N-phase NaNbO3
functional: SevenNet-l3i5+D3(BJ) (machine-learned potential)
G_VRH: 40.13 GPa
VRH Young's modulus: 107.3 GPa
elastic stiffness c11: 191.4 GPa
elastic stiffness c12: 78.80 GPa
elastic stiffness c13: 68.03 GPa
elastic stiffness c33: 172.9 GPa

ordered W0.5Mo0.5B2 in R3m, rhombohedral, neutral B vacancy (site 3 of 4), 24-atom cell, μi = μi(pure element)
functional: SevenNet-0 (machine-learned potential)
defect formation enthalpy ΔHf: 0.44 eV

LiGaSe2 in P-4m2, tetragonal, Na on the Li site, on 1 of 8 sublattice sites
functional: PBE
remark: doubtful: it includes the strain energy of another functional's geometry
substitution energy E_sub: 0.59 eV

(110)-oriented AuIn4 surface in Ccce, orthorhombic, thickness t = 5.6 Å
functional: r2SCAN
mean nearest-neighbour distance: 2.793 Å
height difference between the highest and lowest nuclei in the film: 3.350 Å
minimum distance between any two atoms: 2.736 Å

(10-11)-oriented alpha-Zr surface in P6_3/mmc, hexagonal, thickness t = 14.8 Å
functional: r2SCAN
E_vac − EF: 3.84 eV
measured: Zr (P63/mmc): work function = 4 eV (polycrystal, preferred literature value)

(010)-oriented ordered RhSi0.5Ge0.5 surface in Pmc2_1, orthorhombic, thickness t = 19.3 Å
functional: PBEsol
DOS near EF (about ±0.2 eV): 0.349 states/eV per atom

(100)-oriented ordered Hf0.5Zr0.5O2 surface in Cmmm, orthorhombic, thickness t = 10.2 Å
functional: AM05
theoretical Eg (direct): 2.598 eV

(110)-oriented B3 AlP surface, thickness t = 9.7 Å
functional: HSE06@PBE
theoretical band gap: 1.74 eV
measured: bulk AlP (F-43m): band gap = 2.45 eV (300 K, indirect)